Computed values

bilayer of a-Al$_2$O$_3$ on top of a-SiO$_2$, O vacancy with added F (charge -1; 1.1 Å into the amorphous Al2O3 from the interface; nearest its centre are F at 0.0 Å, Al at 1.7 Å and Al at 1.8 Å) in a stack by PBEsol on HSE06 geometries (remark: atoms' shifts narrowly missed their lab check; one small model of the interface; atoms move off their sites) -> initial-state Al 2p binding energy shift due to the defect, for a single atom 1.7 Å from the defect centre -0.25 eV, initial-state Al 2p binding energy shift due to the defect, for a single atom 1.8 Å from the defect centre -0.58 eV, initial-state O 1s binding energy shift due to the defect, for a single atom 2.3 Å from the defect centre -0.81 eV, defect-induced chemical shift of the oxygen 1s binding energy (initial state, one atom, lower-valued of 2 environments at 2.4 Å from the defect centre) -0.87 eV, initial-state O 1s BE shift due to the defect for the atom with the higher of 2 distinct values 2.4 Å from its center -0.72 eV, initial-state Si 2p binding energy shift due to the defect, for a single atom 2.5 Å from the defect centre -0.53 eV